MACE-MPA-0+D3(BJ) (machine-learned potential) run on Y2AsPO8 in I-4m2 finished: Voigt–Reuss–Hill shear modulus = 57.37 GPa, aggregate Young's modulus Y (VRH) = 151.3 GPa, ω_max(Γ) of the simulation cell = 988.4 cm-1, isotropic Poisson ratio (VRH) = 0.318, longitudinal sound velocity vl (polycrystalline) = 6.959 km s⁻¹, polycrystalline shear wave velocity = 3.592 km s⁻¹
PET-OMat-S (machine-learned potential) run on Cd4Mg2Zn2Se3Te5 in Pm, monoclinic finished: Voigt–Reuss–Hill shear modulus = 15.38 GPa, aggregate Young's modulus Y (VRH) = 40.78 GPa, ω_max(Γ) of the simulation cell = 272.7 cm-1, Cd4Zn4Se3Te5–Cd4Mg4Se3Te5 mixing energy (Pm endmembers as reference) = 13.23 meV atom⁻¹, isotropic Poisson ratio (VRH) = 0.326, longitudinal sound velocity vl (polycrystalline) = 3.469 km s⁻¹